- amorphous indium gallium zinc oxide with an atomic ratio of In:Ga:Zn = 1:1:2, Zn atom (bonded to 4 O; 3.81 Å from the defect) at an O vacancy holding two H (charge +2; as one H on metal and a hydroxyl; the missing O was bonded to 3 In and 1 Zn; nearest metals Zn at 1.9 Å, In at 2.0 Å, In at 2.3 Å, In at 2.9 Å and Zn at 3.7 Å): HSE06 on r²SCAN geometries (remark: such values missed their lab check; a learned potential made the glass) quadrupole coupling C_Q of ⁶⁷Zn -30.8 MHz
- a-InZnO (In:Zn = 1:3), Zn atom (bonded to 4 O; 1.74 Å from the defect) at an O vacancy (charge +2; the missing O was bonded to 1 In and 3 Zn; nearest metals Zn at 1.7 Å, In at 2.0 Å, Zn at 2.6 Å, Zn at 3.1 Å and Zn at 3.2 Å): HSE06 on r²SCAN geometries (remark: such values missed their lab check; a learned potential made the glass) quadrupole coupling C_Q of ⁶⁷Zn 14.6 MHz
- a-InZnO (In:Zn = 1:5), Zn atom (bonded to 4 O; 2.39 Å from the defect) at interstitial H (charge -1; as a hydroxyl; nearest metals In at 2.3 Å, Zn at 2.4 Å, Zn at 2.5 Å, Zn at 2.5 Å and Zn at 2.6 Å): r2SCAN (remark: such values missed their lab check; a learned potential made the glass; metals trap two of the electrons, and in HSE06 such forms are almost never as stable as charge +1) quadrupole coupling C_Q of ⁶⁷Zn -16.9 MHz, field-gradient asymmetry η 0.18
- a-GaZnO (Ga:Zn = 1:2), Zn atom (bonded to 4 O; 3.99 Å from the defect) at an O vacancy (charge 0; the missing O was bonded to 4 Zn; nearest metals Zn at 1.5 Å, Zn at 1.5 Å, Zn at 1.8 Å, Ga at 2.9 Å and Zn at 3.0 Å): r2SCAN (remark: such values missed their lab check; a learned potential made the glass) quadrupole coupling C_Q of ⁶⁷Zn -15.0 MHz, field-gradient asymmetry η 0.69
- InGaZnO4 in the amorphous phase, Zn atom (bonded to 5 O; to 4 O without the defect; 3.76 Å from the defect) at interstitial H (charge +1; as a hydroxyl; nearest metals Zn at 2.3 Å, In at 2.5 Å, In at 2.6 Å, Ga at 2.8 Å and Zn at 3.0 Å): HSE06 on r²SCAN geometries (remark: such values missed their lab check; a learned potential made the glass) quadrupole coupling C_Q of ⁶⁷Zn 19.2 MHz
- amorphous indium gallium zinc oxide with an atomic ratio of In:Ga:Zn = 4:2:3, Zn atom (bonded to 4 O; 3.08 Å from the defect) at interstitial H (charge -1; as H on metal; nearest metals Zn at 1.8 Å, In at 1.9 Å, Zn at 3.0 Å, Zn at 3.1 Å and In at 3.2 Å): LAK on r²SCAN geometries (remark: such values missed their lab check; a learned potential made the glass; usually not the lowest form at this charge) quadrupole coupling C_Q of ⁶⁷Zn -13.6 MHz
- amorphous In-Zn oxide (In:Zn = 1:2), Zn atom (bonded to 4 O; 2.33 Å from the defect) at interstitial H (charge -1; as H on metal; nearest metals Zn at 1.6 Å, In at 2.0 Å, Zn at 2.3 Å, Zn at 2.8 Å and In at 3.3 Å): HSE06 on r²SCAN geometries (remark: such values missed their lab check; a learned potential made the glass; usually not the lowest form at this charge) quadrupole coupling C_Q of ⁶⁷Zn -16.5 MHz
- amorphous indium gallium zinc oxide with an atomic ratio of In:Ga:Zn = 5:1:3, Zn atom (bonded to 5 O; 3.13 Å from the defect) at interstitial H (charge -1; as H on metal; nearest metals Zn at 1.7 Å, In at 1.9 Å, In at 2.9 Å, Zn at 3.1 Å and In at 3.5 Å): HSE06 on r²SCAN geometries (remark: such values missed their lab check; a learned potential made the glass; usually not the lowest form at this charge; includes a lasting rearrangement of the glass) quadrupole coupling C_Q of ⁶⁷Zn 25.6 MHz
- amorphous indium gallium zinc oxide with an atomic ratio of In:Ga:Zn = 1:3:6, Zn atom (bonded to 4 O; 3.70 Å from the defect) at an O vacancy holding one H (charge +1; as H on metal; the missing O was bonded to 2 Ga and 2 Zn; nearest metals Ga at 1.9 Å, Zn at 2.1 Å, Zn at 2.5 Å, Ga at 3.0 Å and Zn at 3.1 Å): LAK on r²SCAN geometries (remark: such values missed their lab check; a learned potential made the glass) quadrupole coupling C_Q of ⁶⁷Zn -12.2 MHz
- amorphous indium gallium zinc oxide with an atomic ratio of In:Ga:Zn = 1:1:4, Zn atom (bonded to 5 O; to 4 O without the defect; 3.78 Å from the defect) at interstitial H (charge +1; as a hydroxyl; nearest metals Zn at 2.3 Å, Ga at 2.5 Å, Zn at 2.5 Å, In at 2.6 Å and Zn at 2.9 Å): LAK on r²SCAN geometries (remark: such values missed their lab check; a learned potential made the glass; includes a lasting rearrangement of the glass) quadrupole coupling C_Q of ⁶⁷Zn 18.8 MHz
- amorphous indium gallium zinc oxide with an atomic ratio of In:Ga:Zn = 4:1:1, Zn atom (bonded to 4 O; 3.70 Å from the defect) at an O vacancy (charge +2; the missing O was bonded to 1 In, 1 Ga and 2 Zn; nearest metals In at 2.3 Å, Zn at 2.4 Å, Zn at 2.5 Å, Ga at 3.1 Å and Zn at 3.2 Å): HSE06 on r²SCAN geometries (remark: such values missed their lab check; a learned potential made the glass; includes a lasting rearrangement of the glass) quadrupole coupling C_Q of ⁶⁷Zn 9.3 MHz
- amorphous indium gallium zinc oxide with an atomic ratio of In:Ga:Zn = 5:1:6, Zn atom (bonded to 4 O; 3.16 Å from the defect) at an O vacancy holding two H (charge 0; as two H on metals; the missing O was bonded to 3 In; nearest metals In at 2.0 Å, In at 2.4 Å, In at 2.5 Å, In at 2.6 Å and In at 3.1 Å): HSE06 on r²SCAN geometries (remark: such values missed their lab check; a learned potential made the glass; includes a lasting rearrangement of the glass) quadrupole coupling C_Q of ⁶⁷Zn -11.5 MHz
- amorphous In-Zn oxide (In:Zn = 2:1), Zn atom (bonded to 4 O at 1.90 to 2.12 Å), defect-free, quenched sample 2: r²SCAN with semicore states (remark: such values missed their lab check; a learned potential made the glass) quadrupole coupling C_Q of ⁶⁷Zn 20.9 MHz
- amorphous indium gallium zinc oxide with an atomic ratio of In:Ga:Zn = 2:1:1, Zn atom (bonded to 4 O; 2.53 Å from the defect) at interstitial H (charge -1; as a hydroxyl; nearest metals Zn at 2.5 Å, Ga at 2.8 Å, In at 2.8 Å, In at 3.0 Å and In at 3.0 Å): r2SCAN (remark: such values missed their lab check; a learned potential made the glass; it may ionize in a larger cell; metals trap two of the electrons, and in HSE06 such forms are almost never as stable as charge +1) quadrupole coupling C_Q of ⁶⁷Zn 34.8 MHz, field-gradient asymmetry η 0.67
- amorphous indium gallium zinc oxide with an atomic ratio of In:Ga:Zn = 2:1:3, Zn atom (bonded to 4 O; 3.53 Å from the defect) at an O vacancy holding two H (charge +2; as one H on metal and a hydroxyl; the missing O was bonded to 1 In and 2 Zn; nearest metals Zn at 1.9 Å, In at 2.2 Å, Zn at 2.4 Å, In at 3.1 Å and Zn at 3.6 Å): LAK on r²SCAN geometries (remark: such values missed their lab check; a learned potential made the glass) quadrupole coupling C_Q of ⁶⁷Zn 22.1 MHz